DFT results

crystal	space group	case	functional	result
TaNb2Pt3	#123	-	PBEsol+DMFT	largest paramagnetic-state d-shell local moment at long times 0.109 Bohr magnetons; max. instantaneous d moment 1.724 Bohr magnetons; m*/m_band 1.055
V2GeO	#160	-	PBEsol+DMFT	largest paramagnetic-state d-shell local moment at long times 0.448 Bohr magnetons; max. instantaneous d moment 1.848 Bohr magnetons; m*/m_band 1.419
Hf2TiS2Se4	#156	-1.5% biaxial strain in the (0001) plane	PBEsol+DMFT	largest paramagnetic-state d-shell local moment at long times 0.059 Bohr magnetons; max. instantaneous d moment 1.458 Bohr magnetons; m*/m_band 1.083
YNi4Sn	#65	-	PBEsol+DMFT	largest paramagnetic-state d-shell local moment at long times 0.090 Bohr magnetons; max. instantaneous d moment 1.003 Bohr magnetons; m*/m_band 1.417
MgNb2Ir3	#123	-	PBEsol+DMFT	largest paramagnetic-state d-shell local moment at long times 0.131 Bohr magnetons; max. instantaneous d moment 1.709 Bohr magnetons; m*/m_band 1.077
Ru2Ge	#71	-	PBEsol+DMFT	largest paramagnetic-state d-shell local moment at long times 0.167 Bohr magnetons; max. instantaneous d moment 1.543 Bohr magnetons; m*/m_band 1.222
TaRu2Cu	#225	-	PBEsol+DMFT	largest paramagnetic-state d-shell local moment at long times 0.147 Bohr magnetons; max. instantaneous d moment 1.492 Bohr magnetons; m*/m_band 1.131
HfAl2Mn3	P4/mmm	-	PBEsol+DMFT	largest paramagnetic-state d-shell local moment at long times 2.826 Bohr magnetons; max. instantaneous d moment 3.136 Bohr magnetons